Simulation summary

Within HSE06, the Au(i) defect in wurtzite GaN (charge 0, spin 1/2, about C1 symmetry, nucleus: Ga with 4 N at 1.93 to 1.96 Å, 3.46 Å from the atom with the most spin) (remark: the isotropic part lacks core polarization) is found to have a principal value of A(⁶⁹Ga) closest to zero of 87.5 MHz, a ⁶⁹Ga principal hyperfine coupling constant (second largest in magnitude) of 87.7 MHz and a gallium-69 hyperfine parameter along the principal axis of strongest coupling of 101 MHz.